Formula & Symmetry & Case & Theory & Result & experiment \\
\hline
GdZnAsO & P4/nmm & neutral vacant zinc site, 32-atom cell & HSE06 hybrid DFT & calculated largest spacing between adjacent energy levels near the Fermi level 1.513 eV; calculated occupied-unoccupied gap 0.000 eV & - \\
PdSe6Cl2 & P21/c & neutral vacant palladium site, 36-atom cell & HSE06 hybrid DFT & calculated largest spacing between adjacent energy levels near the Fermi level 1.647 eV; calculated occupied-unoccupied gap 0.000 eV & - \\
Ga9Al17PbP18As9 & Imm2 & - & r2SCAN meta-GGA & calculated largest spacing between adjacent energy levels near the Fermi level 1.044 eV; calculated occupied-unoccupied gap 0.000 eV & - \\
orthorhombic calcium fluoride & - & scandium replacing calcium, 1 in 8 & SOGGA11-X & calculated largest spacing between adjacent energy levels near the Fermi level 7.816 eV; calculated occupied-unoccupied gap 4.171 eV; total spin moment per cell 1 Bohr magnetons; highest spin magnetic moment among all atomic sites 0.832 Bohr magnetons & undoped CaF2 (Fm-3m): band gap = 12.1 eV (bulk) \\